(11-20) Ba2AgAuAs2 surface (P-6m2, No. 187), 4.5 Å film / DFT (PBEsol) / surface energy 0.7 J/m^2
(1 1 0) NbW2Mo surface (Fm-3m, No. 225), 9.0 Å film / r2SCAN+SOC (remark: doubtful: it includes the strain energy of another functional's geometry) / surface energy 3.1 J/m^2
(10-10) Sc3As2S surface (P-3m1, No. 164), 6.5 Å film / DFT (r2SCAN) / surface energy 1.9 J/m^2
(1 0 0) RbZnInAs2 surface (C2/m, No. 12), 20.2 Å film / PET-OMAD-S (machine-learned potential) / surface energy 0.4 J/m^2